Crystal & Case & Method & Remark & Theoretical intrinsic coercivity from the steepest slope of the polarization-reversal path, forward [MV/cm] & Intrinsic coercive field for backward switching, from the steepest slope of the energy path [MV/cm] \\
\hline
polar orthorhombic (Pca21) ZrO2 with La on 6.25% of the cation sites and Mo on 3.12% of the cation sites & stress-free, one quasi-random Zr29La2MoO64 cell, uniform polarization reversal with the polar and spacer layers swapping roles & DFT-PBEsol & the same calculation in r2SCAN+rVV10 missed its lab check; real films switch at far lower fields & 5.9 & 6.9 \\
polar Pca2₁ Hf₀.₇₅Zr₀.₂₅O₂ containing Y on 12.5% of cation sites together with compensating O-site vacancies on 3.12% of O sites & stress-free cell, one SQS of composition Hf₂₁Zr₇Y₄O₆₂, uniform +P to -P reversal, polar ↔ spacer layers & DFT (r2SCAN) & the same calculation in r2SCAN+rVV10 missed its lab check; real films switch at far lower fields & 8.6 & 2.4 \\
wurtzite AlN with 16.7% Zn and 16.7% Hf on the cation sublattice & (0001) epitaxial film, biaxial strain of -1%, alloy modelled by one Al₃₂Zn₈Hf₈N₄₈ SQS, spatially uniform P reversal passing through hexagonal BN-like layers & r²SCAN+rVV10 & this method missed its lab check; real films switch at far lower fields & 32.1 & 32.1 \\
polar Pca2₁ Hf₀.₅Zr₀.₅O₂ containing Er on 6.25% of cation sites together with compensating O-site vacancies on 1.56% of O sites & (111) thin film, in-plane biaxial strain +2%, one Hf₁₅Zr₁₅Er₂O₆₃ quasirandom supercell, homogeneous ferroelectric switching along the Pbcm path in which O²⁻ penetrates the cation planes & r²SCAN+rVV10 & this method missed its lab check; real films switch at far lower fields & 18.6 & 17.3 \\
polar Pca2₁ HfO₂ containing Ca on 6.25% of cation sites together with compensating O-site vacancies on 3.12% of O sites & (111)-oriented film at 0% epitaxial strain, biaxial, one Hf₃₀Ca₂O₆₂ special quasirandom structure, uniform switching through the t-phase & DFT (LDA) & the same calculation in r2SCAN+rVV10 missed its lab check; the tetragonal structure is distorted; real films switch at far lower fields & 15.4 & 11.1 \\
wurtzite AlN alloyed with Y at 8.33% of the cation sites & (0001) epitaxial film, biaxial strain of +3%, alloy modelled by one Al₄₄Y₄N₄₈ SQS, spatially uniform P reversal passing through hexagonal BN-like layers & DFT (r2SCAN) & the same calculation in r2SCAN+rVV10 missed its lab check; real films switch at far lower fields & 23.2 & 23.1 \\
polar orthorhombic (Pca21) Hf0.5Zr0.5O2 with Y on 6.25% of the cation sites and Ta on 6.25% of the cation sites & (001) film at 0% biaxial strain, one quasi-random Hf14Zr14Y2Ta2O64 cell, uniform polarization reversal with oxygen crossing the cation planes, through Pbcm & DFT-PBEsol & the same calculation in r2SCAN+rVV10 missed its lab check; real films switch at far lower fields & 16.6 & 16.8 \\
polar Pca2₁ phase of Hf₀.₅Zr₀.₅O₂ with 3.12 cat.% Ca and 3.12 cat.% W & zero pressure, single Hf₁₅Zr₁₅CaWO₆₄ SQS realization, uniform (no nucleation or domain walls) switching through the tetragonal phase & DFT (LDA) & the same calculation in r2SCAN+rVV10 missed its lab check; real films switch at far lower fields & 12.4 & 12.7 \\
wurtzite AlN with 8.33% Mg and 8.33% Si on the cation sublattice & (0001) epitaxial film, biaxial strain of -3%, alloy modelled by one Al₄₀Mg₄Si₄N₄₈ SQS, spatially uniform P reversal passing through hexagonal BN-like layers & r²SCAN+rVV10 & this method missed its lab check; real films switch at far lower fields & 53.1 & 51.8 \\
polar Pca2₁ Hf₀.₅Zr₀.₅O₂ containing Zn on 3.12% of cation sites together with compensating O-site vacancies on 1.56% of O sites & (001)-oriented film at 0% epitaxial strain, biaxial, one Zr₁₆Hf₁₅ZnO₆₃ special quasirandom structure, uniform switching through the t-phase & DFT (LDA) & the same calculation in r2SCAN+rVV10 missed its lab check; real films switch at far lower fields & 10.4 & 9.7 \\
polar orthorhombic (Pca21) HfO2 with Ca on 3.12% of the cation sites and Nb on 6.25% of the cation sites & stress-free, one quasi-random Hf29Nb2CaO64 cell, uniform polarization reversal with the polar and spacer layers swapping roles & DFT-PBEsol & the same calculation in r2SCAN+rVV10 missed its lab check; another path to the same state is lower; real films switch at far lower fields & 14.9 & 13.7 \\
polar o-Hf₀.₅Zr₀.₅O₂ co-doped with cation-site Ta (12.5%) and anion-site N (6.25%) & zero pressure, single Hf₁₄Zr₁₄Ta₄O₆₀N₄ SQS realization, uniform (no nucleation or domain walls) switching through the tetragonal phase & r²SCAN+rVV10 & this method missed its lab check; the tetragonal structure is distorted; real films switch at far lower fields & 14.6 & 14.4 \\